{"compound": "aqueous [Hf(C4H3O6)(H2O)5]⁺", "system": "dodecahedral, singlet, ligand bound by 1 alcohol O and 2 carboxyl O, protonated at alcohol O; ligand, in any protonation state: L-tartrate", "method": "ωB97M-V/SMD//B3LYP-D4 with no outer waters", "partial charge on Hf from IAO population analysis [e]": 1.76, "net IAO charge of the L-tartrate ligand [e]": -1.82, "mean IAO fragment charge per aquo ligand [e]": 0.21, "max q_IAO(H) [e]": 0.446}